Simulation summary

According to CCSD(T) with measured sublimation enthalpies, the reaction Mo(CH2CHCH2)Cp(CO)2(g) + 9 H2O2(g) → Mo(s) + 10 CO2(g) + 14 H2(g) has a reaction enthalpy at 298 K of -26.41 eV.